Simulation summary

## CuBSe2 (space group Pna2_1, no. 33), fluorine substitutional on selenium, position 4a, x/a = 0.11, y/b = 0.14, z/c = 0.61
r²SCAN with HSE06 band edges results
transition level ε(-/+) measured from the VBM: 1.14 eV
transition level ε(-/+) measured down from the CBM: 1.47 eV
transition level ε(2-/-) measured from the VBM: 2.07 eV
transition level ε(2-/-) measured down from the CBM: 0.54 eV